formula  space group  case  theory  remark  result  experiment
RbSrAs  P4/nmm  -  r2SCAN+rVV10  -  compression modulus 20 GPa  -
CrLa$_2$NiO$_6$  P2$_1$/c, #14  -  r2SCAN+U  -  ρ 6.82 g cm⁻³; signed distance to the hull of all other phases (positive above) -9 meV/atom  -
BeSiTi  P6$_3$/mmc, #194  -  DFT (r2SCAN)  -  formation energy from the elements -0.55 eV atom⁻¹  -
O$_6$Ru$_2$Sr  P$\bar{3}$1m, #162  double counting: following, kelvin: 600  PBEsol+DMFT at 600 K  -  magnetic-ion character at the poorer band edge in DMFT, set to 0 if gapless or if a wide band determines the gap 0.0 %  -
ordered K$_{0.4}$Li$_{0.6}$I  Immm, #71  -  r2SCAN+rVV10  -  theoretical energy band gap 3.90 eV  -
As$_4$Cs$_2$Mn$_7$Te$_2$  Fmm2, #42  -  r2SCAN+rVV10  the magnetic order is undecided  largest local moment 4.14 Bohr magnetons; volume magnetization μ$_{0M}$ 0.15 T  -
CsSbSe2  P21/c  -  hybrid DFT (HSE06)  -  theoretical E$_g$ (direct) 2.19 eV  -
Ba3CdTa2O9  P-3m1  -  DFT (r2SCAN)  -  average volume per atom 14.6 Å³/atom  -
Cl$_3$LiV  R$\bar{3}$, #148  -  r2SCAN+U+rVV10  -  magnetic moment per atom 0.00 Bohr magnetons per atom  -
GeScY  Cmcm, #63  -  DFT (r2SCAN)  -  ρ 4.86 g cm⁻³; signed distance to the hull of all other phases (positive above) 38 meV/atom; E$_{coh}$ 4.83 eV atom⁻¹; electronic DOS g(E$_F$) 0.38 per eV per atom  -
MnO(SO4)  P4/n  -  r2SCAN+U  -  formation energy from the elements -1.45 eV atom⁻¹  -
CoFeCrO4  Imma  -  r2SCAN+U  -  largest local moment 3.73 Bohr magnetons; volume magnetization μ$_{0M}$ 0.16 T; magnetic energy difference ΔE = E$_{other}$ − E$_{FM}$ (lowest-energy other order) -147.8 meV per magnetic atom  CoFeCrO4 (spinel, Fd-3m): saturation moment per atom 0.143 μB (4 K)
copper(I) phosphate  R3c, #161  -  DFT (r2SCAN)  -  ρ 5.20 g cm⁻³; signed distance to the hull of all other phases (positive above) 125 meV/atom; E$_{coh}$ 4.53 eV atom⁻¹  -
GePbTe$_3$  R$\bar{3}$, #148  -  r2SCAN+rVV10  -  energy cost of exfoliation per unit area (ΔE$_{exf}$) 22.3 meV/Å²  -
MgSiF6  P-31c  -  DFT (r2SCAN)  -  ρ 3.25 g cm⁻³; signed distance to the hull of all other phases (positive above) 21 meV/atom; E$_{coh}$ 5.05 eV atom⁻¹  -
AgBr$_6$NaPd  R3, #146  -  hybrid DFT (HSE06)  -  theoretical E$_g$ (direct) 1.60 eV  -
Ba$_4$KOSb$_3$  I4/mcm, #140  -  r2SCAN+rVV10  -  ρ 4.98 g cm⁻³; signed distance to the hull of all other phases (positive above) -49 meV/atom; E$_{coh}$ 3.92 eV atom⁻¹  -
Ta2MoRe  Fm-3m  -  DFT (r2SCAN)  -  compression modulus 272 GPa  -
Ag$_2$F$_8$Mg  C2/m, #12  -  DFT (r2SCAN)  -  formation energy from the elements -1.88 eV atom⁻¹  -
Ba2SmNbO6  Fm-3m  -  r2SCANh  -  formation energy from the elements -3.35 eV atom⁻¹  -
ordered FeSe$_{0.5}$S$_{1.5}$  Pc, #7  -  r2SCAN+rVV10  -  average volume per atom 14.1 Å³/atom  -
LiNbO$_6$Sc$_2$  Pmn2$_1$, #31  -  DFT (r2SCAN)  -  formation energy from the elements -3.32 eV atom⁻¹  -
cobalt(III) chloride  C2/m, #12  no spin  r2SCAN+rVV10  -  formation energy from the elements -0.95 eV atom⁻¹  -
GdKO$_2$  R$\bar{3}$m, #166  -  r2SCAN+rVV10  -  average volume per atom 16.4 Å³/atom  -
AuI$_4$Li  P2$_1$/c, #14  -  hybrid DFT (HSE06)  -  theoretical E$_g$ (direct) 1.25 eV  -
CuGaTe$_4$Zn$_2$  I$\bar{4}$2m, #121  -  r2SCAN+rVV10  -  magnetic moment per atom 0.00 Bohr magnetons per atom  -
NbSTa$_8$  P4/nmm, #129  -  r2SCAN+rVV10  -  average volume per atom 17.6 Å³/atom  -
MgO$_3$V  P$\bar{1}$, #2  no spin  DFT-PBE  -  formation energy from the elements -2.49 eV atom⁻¹  -
Ni$_5$Si$_2$Te$_8$  R$\bar{3}$m, #166  -  r2SCAN+rVV10  -  center of gravity of the occupied Ni d-projected DOS -2.82 eV  -
Al$_2$NbSc  I4/mmm, #139  -  DFT-PBE  -  average volume per atom 17.8 Å³/atom  -
CuMnZn  P$\bar{3}$m1, #164  -  DFT (r2SCAN)  -  theoretical energy band gap 0.00 eV  -
BeFeLi$_4$N$_4$  I222, #23  -  DFT (r2SCAN)  -  magnetic moment per atom 0.00 Bohr magnetons per atom  -